Crystal & Case & Method & Remark & Transition-state energy relative to that on the clean surface, both referenced to the gas phase [eV] \\
\hline
surface reaction RhCl(CO)$_2$(ads) → Rh(CO)$_2$(ads) + Cl(ads) on Al/Rh-terminated RhAl(110) initially covered with 11.9 H adatoms per nm² & cell cross-section 1.01 nm^2 & RPBE//rev-vdW-DF2 & the barrier may be too high, as the path starts above the reactants' lowest state; the saddle has no imaginary mode on a rigid slab; the clean surface's value is doubtful & 0.61 \\
reaction MoCp(CO)2(NO)* + O* → MoCp(CO)(NO)* + CO2* on Mo(110) precovered with 4.6 O per nm² & cell cross-section 1.75 nm^2 & r2SCAN+rVV10//rev-vdW-DF2 & the same calculation in rev-vdW-DF2 missed its lab check on clean surfaces' barriers; the barrier may be too high, as the path starts above the reactants' lowest state; the clean surface's cell may differ in width; the clean surface's value is doubtful & 1.16 \\
bond scission in AlH(CH$_3$)$_2$* to give AlH(CH$_3$)* and CH$_3$* on Al-terminated RuAl(100) with a pre-existing F adlayer of 13.0 atoms per nm² & cell cross-section 1.07 nm^2 & optB88-vdW//rev-vdW-DF2 & the same calculation in rev-vdW-DF2 missed its lab check on clean surfaces' barriers; the barrier may be too high, as the path starts above the reactants' lowest state; the saddle has no imaginary mode on a rigid slab; the surface itself rearranges; the layer rearranges into a higher form than its reference, and a lower one may exist; the saddle is mainly another motion than the bond's breaking; it binds differently on the clean surface & 0.75 \\
surface reaction SiH(CH$_3$)$_3$* → Si(CH$_3$)$_3$* + H* over Ir(111) in the presence of 3.1 adsorbed acac groups per nm² & 1.61 nm² cell, acac: acetylacetonate & r2SCAN+rVV10//rev-vdW-DF2 & the same calculation in rev-vdW-DF2 missed its lab check on clean surfaces' barriers; the layer has a lower arrangement that the search missed; the barrier may be too high, as the path starts above the reactants' lowest state; the layer rearranges into a higher form than its reference, and a lower one may exist; the search may have missed a lower arrangement of the layer; the clean surface's value is doubtful; the clean surface's cell may differ in width & 0.78 \\
the reaction SiCl4* → SiCl3* + Cl* on Ni/Si-terminated NiSi(111) precovered with 7.8 Ni per nm² & 1.16 nm² cell & optB88-vdW//rev-vdW-DF2 & the same calculation in rev-vdW-DF2 missed its lab check on clean surfaces' barriers; DFT didn't follow the whole path; it binds differently on the clean surface & -0.82 \\
the reaction H2* + Cl* → HCl* + H* on Ni-terminated δ-Ni2Si(100) (axes b < a < c) precovered with 5.7 Cl per nm² & 1.05 nm² cell & rev-vdW-DF2 & this method missed its lab check on clean surfaces' barriers; the clean surface's value is doubtful & 0.31 \\
CO$_2$* → CO* + O* on Si-terminated Mo$_3$Si(110) with 17.0 O nm⁻² preadsorbed & cell cross-section 1.35 nm^2 & rev-vdW-DF2 & this method missed its lab check on clean surfaces' barriers; the layer has a lower arrangement that the search missed; the surface itself rearranges; counts from the reactant's rearranged layer; the top may be too high, as its layer is in a higher form than the reactant's; the search may have missed a lower arrangement of the layer; may include a further rebuilding of the surface; it binds differently on the clean surface & 1.57 \\
SiH$_3$Cl(ads) → SiH$_3$(ads) + Cl(ads) over Cp-precovered (1.9 per nm²) Co/Si-terminated CoSi(100) & cell cross-section 1.56 nm^2 & rev-vdW-DF2 & this method missed its lab check on clean surfaces' barriers; the barrier may be too high, as the path starts above the reactants' lowest state; the clean surface's value is doubtful; the clean surface's cell may differ in width & 0.08 \\
the reaction Cu(acac)2* → Cu(acac)* + acac* on Al-terminated θ-CuAl2(001) precovered with 1.6 CH3CH(CH2)CH3 per nm² & 1.83 nm² cell, acac: acetylacetonate & r2SCAN+rVV10//rev-vdW-DF2 & the same calculation in rev-vdW-DF2 missed its lab check on clean surfaces' barriers; the surface itself rearranges; counts from the reactant's rearranged layer; the clean surface's value is doubtful; it binds differently on the clean surface & -0.79 \\
the reaction AlCl3* → AlCl2* + Cl* on Al/Ni-terminated NiAl(110) precovered with 1.2 iPr-amd per nm² & 1.64 nm² cell, iPr-amd: N,N'-diisopropylacetamidinate & RPBE//rev-vdW-DF2 & the barrier may be too high, as the path starts above the reactants' lowest state; the clean surface's cell may differ in width & 0.81 \\
reaction Rh(MeCp)(chd)* → Rh(cyclo[C(CH2)CHCHCHCH])(chd)* + H* on Rh(111) precovered with 5.7 NH per nm² & 1.57 nm² cell, chd: 1,3-cyclohexadiene & r2SCAN+rVV10//rev-vdW-DF2 & the same calculation in rev-vdW-DF2 missed its lab check on clean surfaces' barriers; the barrier may be far too high, as the path may not begin at the reactant's lowest pose; the slab's lower magnetic state isn't used; it binds differently on the clean surface & 1.25 \\
Cl transfer to the surface (SiHCl$_3$* → SiHCl$_2$* + Cl*) on the Si-terminated TaSi$_2$(10$\bar{1}$2) slab with a preadsorbed Ta layer of 17.7 atoms nm⁻² & cell cross-section 1.53 nm^2 & RPBE//rev-vdW-DF2 & the layer has a lower arrangement that the search missed; the saddle is mainly another motion than the bond's breaking; the clean surface's value is doubtful; further bonds break past the saddle; it binds differently on the clean surface & -0.61 \\
reaction SiHCl3* → SiHCl2* + Cl* on Si-terminated PtSi(011) (axes b < a < c) precovered with 3.8 PF3 per nm² & cell cross-section 1.58 nm^2 & r2SCAN+rVV10//rev-vdW-DF2 & the same calculation in rev-vdW-DF2 missed its lab check on clean surfaces' barriers; the layer has a lower arrangement that the search missed; the barrier may be too high, as the path starts above the reactants' lowest state; the layer rearranges into a higher form than its reference, and a lower one may exist; the saddle is mainly another motion than the bond's breaking; the clean surface's value is doubtful & 0.14 \\
splitting of surface-bound WCl$_6$ into adsorbed WCl$_5$ and one chlorine adatom on the silicon-terminated (112) face of tetragonal WSi$_2$ precovered with 18.5 tungsten atoms per square nanometer & cell cross-section 1.24 nm^2 & rev-vdW-DF2 & this method missed its lab check on clean surfaces' barriers; the layer is metastable; only an estimate, as no saddle converged; the clean surface's value is doubtful; it binds differently on the clean surface & -3.26 \\
the reaction H2* → 2 H* on Si-terminated C54-TiSi2(111) precovered with 17.6 H per nm² & 1.36 nm² cell & rev-vdW-DF2 & this method missed its lab check on clean surfaces' barriers; the layer has a lower arrangement that the search missed; the barrier may be too high, as the path starts above the reactants' lowest state; the surface itself rearranges; the layer rearranges into a higher form than its reference, and a lower one may exist; the search may have missed a lower arrangement of the layer; may include a further rebuilding of the surface; DFT didn't follow the whole path; it binds differently on the clean surface & 0.34 \\
the reaction SiH4* → SiH3* + H* on Si-terminated tetragonal MoSi2(112) precovered with 2.4 (CH3)3CN per nm² & 1.65 nm² cell & optB88-vdW//rev-vdW-DF2 & the same calculation in rev-vdW-DF2 missed its lab check on clean surfaces' barriers; the clean surface's cell may differ in width & 0.48 \\
reaction Ru(CO)4* → Ru(CO)3* + CO* on Ru/Si-terminated CsCl-type RuSi(110) precovered with 4.1 I per nm² & cell cross-section 0.97 nm^2 & optB88-vdW//rev-vdW-DF2 & the same calculation in rev-vdW-DF2 missed its lab check on clean surfaces' barriers; the saddle has no imaginary mode on a rigid slab; the saddle is mainly another motion than the bond's breaking; the clean surface's value is doubtful & 1.04 \\
SiH$_3$Cl* ⟶ SiH$_2$Cl* + H* on a 3.4 nm⁻² EtCp-precovered, Si-terminated CoSi$_2$(111) surface & cell cross-section 1.49 nm^2 & rev-vdW-DF2 & this method missed its lab check on clean surfaces' barriers; the layer has a lower arrangement that the search missed; the clean surface's cell may differ in width; DFT didn't follow the whole path; the clean surface's value is doubtful; it binds differently on the clean surface & 0.92 \\
loss of one H atom from adsorbed CH$_3$CH$_2$I to the Ru(0001) surface, leaving CH$_2$CH$_2$I* and H*, at a PF$_3$ precoverage of 2.9 per nm² & cell cross-section 1.02 nm^2 & rev-vdW-DF2 & this method missed its lab check on clean surfaces' barriers; the clean surface's value is doubtful & 0.66 \\
reaction SiHCl3* → SiHCl2* + Cl* on Si-terminated MnP-type RhSi(011) (axes b < a < c) precovered with 7.6 Cl per nm² & cell cross-section 1.58 nm^2 & RPBE//rev-vdW-DF2 & the layer rearranges into a higher form than its reference, and a lower one may exist; the clean surface's value is doubtful; it binds differently on the clean surface & 3.08 \\
H$_2$* → 2 H* on Al/Sc-terminated Al$_3$Sc(111) with 8.6 Cl atoms per nm² preadsorbed & cell cross-section 1.16 nm^2 & optB88-vdW//rev-vdW-DF2 & the same calculation in rev-vdW-DF2 missed its lab check on clean surfaces' barriers; it binds differently on the clean surface & 0.35 \\
reaction Si$_2$Cl$_6$* → 2 SiCl$_3$* on Si-terminated NbSi$_2$(10$\bar{1}$2) precovered with 3.9 Si per nm² & cell cross-section 1.53 nm^2 & optB88-vdW//rev-vdW-DF2 & the same calculation in rev-vdW-DF2 missed its lab check on clean surfaces' barriers; the search may have missed a lower arrangement of the layer; the clean surface's value is doubtful; DFT didn't follow the whole path; it binds differently on the clean surface & -0.02 \\
reaction Al(CH3)* → Al* + CH3* on Al-terminated γ-TiAl(110) precovered with 11.0 C per nm² & cell cross-section 1.37 nm^2 & rev-vdW-DF2 & this method missed its lab check on clean surfaces' barriers; the layer has a lower arrangement that the search missed; the saddle has no imaginary mode on a rigid slab; the surface itself rearranges; counts from the reactant's rearranged layer; may include a further rebuilding of the surface & -0.71 \\
the reaction SiH3N(CH3)2* → SiH2N(CH3)2* + H* on Si-terminated IrSi(011) (axes b < a < c) precovered with 3.8 N(CH3)2 per nm² & 1.57 nm² cell & rev-vdW-DF2 & this method missed its lab check on clean surfaces' barriers; the layer rearranges into a higher form than its reference, and a lower one may exist; the clean surface's value is doubtful & 1.23 \\